DFT results

At the ωB97M-V/SMD//B3LYP-D4 with no outer waters level, [Ag(CN)3]2− in water (trigonal planar, singlet, ligand bound by 3 C; ligand, in any protonation state: cyanide) shows a WBI(Ag–C_ligand) of 0.30.
According to HSE06 ΔSCF on r2SCAN+rVV10 geometries, a Cl atom (bonded to B; accepting an H bond from O; one of 3 alike) of intact adsorbed BCl3 on a-Al2O3 with OH coverage of 7.2 nm⁻² (adsorbed at a surface density of 0.90 × 10¹⁴ per cm²) (remark: its lab check passed, but had no case like this; one small patch, and a learned potential made the glass; the surface is metastable, as it has a lower form; a bond of the surface opens) has a Cl 2p3/2 BE (vs. E_vac of the adsorbate-free surface, one-point calibration to experiment) of 204.18 eV.
According to RPBE, Ru at the Mo/α-Al2O3 coincidence phase boundary, (110) plane of Mo against the Al-terminated (0001) plane of α-Al2O3 (one solute atom per 0.77 nm², with Al2O3 strained 2.4% and -3.9% to fit a 11:4 surface-cell match at 7.1° rotation) (remark: not checked against measurements; an idealized interface, with no sites tried inside the Al2O3; the cell's two interfaces act on each other across the thin layer) has a minimum segregation energy over all sites, relative to a substitutional site in bulk Mo (negative if bound) of -0.82 eV.
At the B3LYP-D4/C-PCM level, the ethylenediamine-assisted reaction Si(OSiH3)2F-OSiH3 + H2O (aq, Si-O cleavage, SiO2 cluster model) (associative pathway, 3 additional explicit waters, etchant concentration 1 mol/L) (remark: this method missed its lab check) shows a Gibbs free energy rise ΔG (25 °C, between the two barrier-defining points of ωB97M-V) of 32.2 kJ mol⁻¹.